intermetallic Ag4Al3 (Immm), under biaxial strain of +1% in the (001) plane
functional: DFT-LDA
N(E) within ~0.2 eV of EF: 0.275 states/eV per atom

Sc4Sb3Se (Cmmm)
functional: OFR2
N(E) within ~0.2 eV of EF: 0.304 states/eV per atom

titanium iridium silicide (TiIrSi2) (Pmc2_1)
functional: HSE
N(E) within ~0.2 eV of EF: 0.423 states/eV per atom

intermetallic BaCu2Sn (R-3m), using the BaAu2Sn cell parameters
functional: r²SCAN
N(E) within ~0.2 eV of EF: 0.290 states/eV per atom
⟨vF⟩: 6.569 10⁵ m/s
free-carrier plasma energy averaged over all directions: 3.618 eV
ωp (basal plane): 4.211 eV
bulk resistivity × MFP, directional mean: 27.25 10⁻¹⁶ Ω m²
in-plane ρλ product: 20.93 10⁻¹⁶ Ω m²